Simulation summary

With r2SCAN, we obtain for a dilute Os solute in Ta3Si (P42/n) an enthalpy of solution of Os substituting for Si of 0.20 eV, a solution energy of Os on the Si site at saturation of 1.69 eV, a misfit volume of substitutional osmium on the silicon sublattice of 4.8 Å³ and a binding energy between a vacancy and substitutional osmium on the silicon site of 0.29 eV.